Simulation summary

Within optB88-vdW//rev-vdW-DF2, the decomposition of surface-bound CCCHCHCC to surface-bound CCCHCCC and hydrogen adatom on Mo(321) (remark: the same calculation in rev-vdW-DF2 missed its lab check) is found to have a barrier height from the adsorbed reactant to the transition state of 1.10 eV.

Within RPBE//rev-vdW-DF2, the reaction CH3CH2CH2* → CH3CH2CH* + H* on Ru(0001) is found to have a barrier height from the adsorbed reactant to the transition state of 0.09 eV.

Within r2SCAN+rVV10//rev-vdW-DF2, the reaction C2* → 2 C* on Ni-terminated δ-Ni2Si(100) (axes b < a < c) (remark: the same calculation in rev-vdW-DF2 missed its lab check; the surface itself rearranges) is found to have a barrier height from the adsorbed reactant to the transition state of 2.30 eV.

Within RPBE//rev-vdW-DF2, the reaction SiCl3OC(CH3)(CHC(CH3)(O))* → SiCl2OC(CH3)(CHC(CH3)(O))* + Cl* on Ru/Si-terminated CsCl-type RuSi(110) (remark: a lower, chelated state may have been missed; the reactant is unbound in this method, so this means little) is found to have a barrier height from the adsorbed reactant to the transition state of 1.16 eV.

Within RPBE//rev-vdW-DF2, the dissociation of adsorbed Mo(NH)Br into adsorbed Mo(NH) and Br on Mo/N-terminated β-Mo₂N(001) (remark: the saddle has no imaginary mode on a rigid slab; the program warned about an electronic state) is found to have a barrier height from the adsorbed reactant to the transition state of 0.84 eV.

Within RPBE//rev-vdW-DF2, the reaction RhO(MeCp)* → Rh(MeCp)* + O* on Rh(111) is found to have a barrier height from the adsorbed reactant to the transition state of 0.06 eV.

CH₃OH* dissociation into CH₃* and OH* on the Al/Rh-terminated RhAl(110) surface was studied in rev-vdW-DF2 (remark: this method missed its lab check), where its barrier height from the adsorbed reactant to the transition state equals 1.43 eV and its ETS − E(gas-phase reactant) equals 0.72 eV.

Within RPBE//rev-vdW-DF2, the reaction NiCp2* → Ni(Cp)* + (Cp)* on Ni/Si-terminated NiSi(111) precovered with 1.9 (Cp) per nm² (1.54 nm² cell) (remark: DFT didn't follow the whole path) is found to have a barrier height from the adsorbed reactant to the transition state of 1.87 eV.

ring scission of cyclo[CCCHCHCH]* giving the open chain CHCHCHCC* on Al-terminated Al₃Ta(110) was studied in RPBE//rev-vdW-DF2, where its barrier height from the adsorbed reactant to the transition state equals 1.48 eV.

the reaction SiBrN(CH3)2* → SiN(CH3)2* + Br* on Si-terminated Mo3Si(110) was studied in RPBE//rev-vdW-DF2 (remark: the top lies below the separated reactants or products), where its barrier height from the adsorbed reactant to the transition state equals 0.23 eV.

Within RPBE//rev-vdW-DF2, Ta(NH₂)Br₅* → Ta(HBr)(NH)Br₄* on the N-terminated ε-TaN(101̄1) surface (remark: the barrier may be far too high, as the path may not begin at the reactant's lowest pose) is found to have a barrier height from the adsorbed reactant to the transition state of 1.73 eV.

Within r2SCAN+rVV10//rev-vdW-DF2, the decomposition of surface-bound CH₃Cl to surface-bound CH₃ and chlorine adatom on W(110) (remark: the same calculation in rev-vdW-DF2 missed its lab check; a structure isn't fully relaxed) is found to have a barrier height from the adsorbed reactant to the transition state of 0.17 eV and an ETS − E(gas-phase reactant) of -0.60 eV.

Within r2SCAN+rVV10//rev-vdW-DF2, the decomposition of surface-bound BCl₂ to surface-bound BCl and chlorine adatom on Ir(111) (remark: the same calculation in rev-vdW-DF2 missed its lab check) is found to have a barrier height from the adsorbed reactant to the transition state of 0.11 eV.

the surface reaction cyclo[C(CH₂CH₃)(SiI₂)CHCHCHCH](ads) → EtCp(ads) + SiI₂(ads) on CoSi₂(111) with Si termination was studied in RPBE//rev-vdW-DF2, where its barrier height from the adsorbed reactant to the transition state equals 0.60 eV.

Within RPBE//rev-vdW-DF2, the reaction CH2CH* → CH2C* + H* on Al/Ni-terminated NiAl(110) is found to have a barrier height from the adsorbed reactant to the transition state of 0.55 eV.

the reaction AlH(Me-amd)* → Al(Me-amd)* + H* on Al/Ir-terminated IrAl(110) (Me-amd: N,N'-dimethylacetamidinate) was studied in optB88-vdW//rev-vdW-DF2 (remark: the same calculation in rev-vdW-DF2 missed its lab check; a bond is so stretched that an adsorbate may be little more than its pieces), where its barrier height from the adsorbed reactant to the transition state equals 0.22 eV.